Computed values

- low-density a-InGaZnO₄ (ρ = 4.75 g/cm³), O atom (bonded to 1 In, 1 Ga and 1 Zn at 1.82 to 2.08 Å), defect-free, quenched sample 4: HSE06 on r2SCAN geometries (remark: such values missed their lab check; a learned potential made the glass) quadrupole coupling C_Q of ¹⁷O 3.83 MHz